[MACE-MPA-0 (machine-learned potential)] NiFe₂ZnN (P4/mmm, No. 123): K_0 = 159 GPa
[r2SCAN meta-GGA] Sr₂YAlAg₂Se₆ (Cm, No. 8): shear modulus (VRH average) = 25.58 GPa, Young's modulus (Voigt–Reuss–Hill average) = 66.53 GPa, VRH Poisson's ratio = 0.300, polycrystalline longitudinal sound velocity = 4.040 km/s, polycrystalline shear wave velocity = 2.159 km/s
[r2SCAN+rVV10] Li₄Pd₄Ge (I4/mmm, No. 139): formation energy = -0.44 eV/atom
[BEEF-vdW] Zr3IrRh2Zn3 (P-62m): volume per atom = 17.2 Å³ per atom
[HSE06 hybrid DFT] mercuric sulfide (HgS) (Pmmn, No. 59), on the lattice of HgSe: theoretical energy gap = 0.82 eV; vs experimental value: unstrained HgS (hexagonal, P3121): band gap 2.0 eV (300 K)
[r2SCAN meta-GGA] CaTa2O6 (P4/mmm) (remark: doubtful): electron effective mass m* = 0.44 m_0
[PET-MAD-S 1.6 (machine-learned potential)] Au₂Si (Cmcm, No. 63): E − E(Fm-3m) = 13.33 meV per atom
[r2SCAN meta-GGA] YAu₂AgGa₂ (P-3m1, No. 164): volume per atom = 19.0 Å³ per atom